Computed values

formula	symmetry	theory	result
Al2 Co1 Pt1	Fm3̄m, No. 225	SevenNet-0 (machine-learned potential)	E_form -0.79 eV/atom
F6 Ni1 Ti1	Fm3̄m, No. 225	GGA-PBE	net magnetization 0.25 μB per atom